Computed values

HSE06 hybrid DFT predicts that a C vacancy near the SiO2 interface on both polar faces of 4H-SiC (model 3) (SiO2 on C-face 4H-SiC(000-1), interface 2, 5.8 Å deep in the 4H-SiC, site with 4 Si neighbours) (remark: one site in one model; a metastable level; this method missed its lab check) has a (-1/-2) charge transition level above the VBM of amorphous SiO2 of 5.47 eV and an E_c − E(-1/-2), amorphous SiO2 of 2.00 eV.